DFT results

GGA-PBEsol predicts that a vanadium substitutional on tantalum in a sheet of W$_{2}$TaS$_{4}$Se$_{2}$ (substituted fraction x = 1/5) has a DOS within ~0.4 eV of E$_{F}$ of 0.348 states/eV per atom, a degree of spin polarisation around E$_{F}$ of -1.75 % and a maximum local spin moment of 0.326 Bohr magnetons. r²SCAN predicts that a neutral Cu vacancy (14-fold site) in MgCu5Ga2 in P4/mmm (32-atom cell) has a DOS within ~0.4 eV of E$_{F}$ of 0.268 states/eV per atom. HISS predicts that SnRhZr$_{6}$ in Pm$\bar{3}$, No. 200 has a DOS within ~0.4 eV of E$_{F}$ of 0.788 states/eV per atom. HSE gives Mg2ScCu9 in C2/m a DOS within ~0.4 eV of E$_{F}$ of 0.372 states/eV per atom. vdW-DF3-opt2 gives SnHf$_{3}$N$_{2}$ in P6$_{3}$/mmc, No. 194 a DOS within ~0.4 eV of E$_{F}$ of 0.290 states/eV per atom. HSE gives a neutral yttrium antisite on the nickel site in Ni$_{2}$YGeP in I4mm, No. 107 (periodic cell with 25 atoms) a DOS within ~0.4 eV of E$_{F}$ of 0.271 states/eV per atom. AM05 gives the neutral argon interstitial in Rh$_{5}$ZrSi in P4/mmm, No. 123 (periodic cell with 28 atoms) a DOS within ~0.4 eV of E$_{F}$ of 0.754 states/eV per atom. LDA gives PdSe2 in Pa-3 a DOS within ~0.4 eV of E$_{F}$ of 0.572 states/eV per atom. LDA gives Sc2C in P-3m1 a DOS within ~0.4 eV of E$_{F}$ of 0.868 states/eV per atom. HSE predicts that a gold substitutional on tungsten in hP12-WB$_{2}$ (6.25% Au-doped) has a DOS within ~0.4 eV of E$_{F}$ of 0.208 states/eV per atom. WC predicts that a neutral H interstitial in Y2RuCoSi2 in P-4m2 (24-atom cell) has a DOS within ~0.4 eV of E$_{F}$ of 0.562 states/eV per atom. GGA-PBEsol gives CuSr$_{2}$O$_{3}$ in Immm, No. 71 a DOS within ~0.4 eV of E$_{F}$ of 0.125 states/eV per atom. LDA predicts that PtCo$_{2}$Ti in P4/mmm, No. 123 has a DOS within ~0.4 eV of E$_{F}$ of 1.076 states/eV per atom. r2SCAN+D3(BJ)-ATM gives Hf substituting for Ti (site 2 of 2) in Ca3LaTi4O12 in Pm (1 in 8) a DOS within ~0.4 eV of E$_{F}$ of 0.230 states/eV per atom. AM05 predicts that HfGe in Fm$\bar{3}$m, No. 225 has a DOS within ~0.4 eV of E$_{F}$ of 0.278 states/eV per atom. HSE predicts that a neutral native palladium interstitial in ZnPdMgBa in R3m, No. 160 (periodic cell with 32 atoms) has a DOS within ~0.4 eV of E$_{F}$ of 0.451 states/eV per atom. r2SCAN+SOC predicts that Tl substituting for Al (12-fold site) in ScMn4Al8 in C2/m (1 in 16) has a DOS within ~0.4 eV of E$_{F}$ of 0.589 states/eV per atom. r2SCAN+rVV10 predicts that a niobium substitutional on zirconium (site 3 of 3) in ordered Zr$_{0.625}$Ti$_{0.375}$N in P4/mmm, No. 123 (20% Nb-doped) has a DOS within ~0.4 eV of E$_{F}$ of 0.377 states/eV per atom. BEEF-vdW gives a fluorine substitutional on oxygen (3-fold site) in ZrScSr$_{2}$O$_{6}$ in C2/m, No. 12 (substituted fraction x = 1/18) a DOS within ~0.4 eV of E$_{F}$ of 0.745 states/eV per atom. LDA predicts that the neutral hydrogen interstitial in Ba$_{4}$SbS$_{2}$ in P2$_{1}$/m, No. 11 (periodic cell with 28 atoms) has a DOS within ~0.4 eV of E$_{F}$ of 0.448 states/eV per atom. TM gives HfTiCN in Pmm2, No. 25 a DOS within ~0.4 eV of E$_{F}$ of 0.279 states/eV per atom. LDA predicts that a tantalum substitutional on hafnium (9-fold site) in Ga$_{3}$CuHf$_{3}$ in C2/m, No. 12 (16.7% Ta-doped) has a DOS within ~0.4 eV of E$_{F}$ of 0.560 states/eV per atom. HSE12s gives a neutral gold vacancy in Zn$_{3}$AuCa in C2/c, No. 15 (periodic cell with 30 atoms) a DOS within ~0.4 eV of E$_{F}$ of 0.394 states/eV per atom. GGA-PBEsol predicts that a copper substitutional on zinc in Zn$_{2}$NiIr$_{2}$FeTa$_{2}$ in P$\bar{4}$m2, No. 115 (substituted fraction x = 1/8) has a DOS within ~0.4 eV of E$_{F}$ of 0.495 states/eV per atom.